Calculated properties

- ordered ZnS$_{0.2}$Se$_{0.6}$Te$_{0.2}$ (#44), +3% biaxial strain parallel to (001): mBJ directionally averaged hole effective mass (harmonic mean) 0.470 m₀
- ordered Mo$_{0.75}$W$_{0.25}$Se$_{2}$ (#44), +2.4% biaxial strain parallel to (010): GFN1-xTB (tight binding) directionally averaged hole effective mass (harmonic mean) 0.897 m₀, E(ε) − E(0) 11.12 meV/atom, mean in-plane stress (negative in compression) 3.640 GPa
- ordered WS$_{1.5}$Se$_{0.5}$, free-standing 2D crystal: DFT (PBEsol) directionally averaged hole effective mass (harmonic mean) 0.426 m₀
- ordered Mg$_{0.6}$Zn$_{0.4}$O (#166), pressure: 2 GPa: DFT (PBE) directionally averaged hole effective mass (harmonic mean) 1.193 m₀
- Bi2BrICl4, sheet, +0.5% biaxial strain in its plane: GLLB-SC directionally averaged hole effective mass (harmonic mean) 3.688 m₀
- ordered Ge$_{1.5}$Si$_{1.5}$N$_{4}$ (#9), +2% biaxial strain parallel to (001): DFT (PBEsol) (remark: doubtful) directionally averaged hole effective mass (harmonic mean) 1.239 m₀
- PbI$_{2}$, free-standing 2D crystal: DFT-LDA directionally averaged hole effective mass (harmonic mean) 0.996 m₀, in-plane ⟨Y$_{2D}$⟩ 14.26 N/m
- ordered W$_{0.5}$Mo$_{0.5}$O$_{3}$ (#103), -0.75% biaxial strain parallel to (001): DFT-LDA (remark: doubtful) directionally averaged hole effective mass (harmonic mean) 1.261 m₀
- Zr$_{2}$PbBaO$_{6}$ (#123), -3% uniaxial strain parallel to [110]: DFT (PBEsol) (remark: doubtful) directionally averaged hole effective mass (harmonic mean) 1.458 m₀
- ordered GeSe$_{0.5}$Te$_{0.5}$ (#8): GLLB-SC (remark: doubtful) directionally averaged hole effective mass (harmonic mean) 0.254 m₀
- TiAl$_{2}$BaO$_{6}$ (#123), at the lattice parameters of BaAl$_{2}$HfO$_{6}$: r2SCAN meta-GGA directionally averaged hole effective mass (harmonic mean) 1.896 m₀
- ordered SnS$_{0.25}$Se$_{0.5}$Te$_{0.25}$ (#6): PW91 directionally averaged hole effective mass (harmonic mean) 0.437 m₀
- wurtzite AlP (#186): r2SCAN meta-GGA directionally averaged hole effective mass (harmonic mean) 0.462 m₀
- Ti$_{3}$SrBa$_{2}$O$_{9}$ (#65), +1.2% uniaxial strain parallel to [100]: AM05 directionally averaged hole effective mass (harmonic mean) 1.137 m₀
- B$_{3}$NP$_{2}$ (#156): DFT (PBEsol) directionally averaged hole effective mass (harmonic mean) 0.308 m₀, polycrystalline shear modulus in the Voigt-Reuss-Hill approximation 153.9 GPa, Hill-averaged Young's modulus 366.8 GPa, elastic stiffness coefficient c$_{11}$ 376.6 GPa, elastic stiffness coefficient c$_{12}$ 121.5 GPa
- AgCuAl2Se4 (I-4): SCAN directionally averaged hole effective mass (harmonic mean) 0.479 m₀
- ZnSiN2 (P21/c), -0.5% biaxial strain in the (001) plane: PBE+U (remark: doubtful) directionally averaged hole effective mass (harmonic mean) 1.152 m₀
- SbAsF6 (Pm), +3.6% shear strain between [100] and [010]: PBE+D3(BJ) directionally averaged hole effective mass (harmonic mean) 2.111 m₀, E(ε) − E(0) 0.295 meV/atom, shear component of the stress tensor 0.299 GPa
- LuYO$_{3}$ (#156), (0001) in-plane biaxial strain of -3%, no out-of-plane cell relaxation: DFT (PBE) directionally averaged hole effective mass (harmonic mean) 0.897 m₀, E(ε) − E(0) 32.46 meV/atom, mean in-plane stress (negative in compression) -13.40 GPa
- half-Heusler TiPtGe (F-43m), +1.6% biaxial strain in the (001) plane: GLLB-SC directionally averaged hole effective mass (harmonic mean) 0.615 m₀
- ordered Cd$_{0.25}$Zn$_{0.75}$S$_{0.5}$Te$_{0.5}$ (#115), +1.6% biaxial strain parallel to (001): r2SCAN meta-GGA directionally averaged hole effective mass (harmonic mean) 0.290 m₀
- Ge8SSe7 (Pm), +3% biaxial strain in the (001) plane, other dimensions held: LAK directionally averaged hole effective mass (harmonic mean) 0.498 m₀
- Cd2SSe (P3m1), +1% biaxial strain in the (0001) plane: DFT (PBEsol) directionally averaged hole effective mass (harmonic mean) 0.215 m₀, E(ε) − E(0) 1.448 meV/atom, mean in-plane stress (negative in compression) 0.875 GPa
- Mo4Te3S5 (Cm): DFT-LDA directionally averaged hole effective mass (harmonic mean) 1.080 m₀